Simulation summary

formula, case, theory, remark, "scavenging reaction energy, this site's O to an inner N site of the electrode with the N pushed interface-ward or into the interface, negative if favorable [eV]"
oxygen vacancy in a TiN(001)/a-Al₂O₃/TiN(001) electrode stack, "d = 2.0 Å from the electrode's outermost plane, interface 2, 2 Al + 1 Ti coordination, 8.6×10¹³ cm^-2", r²SCAN, one site in one model; not checked against measurements, 5.68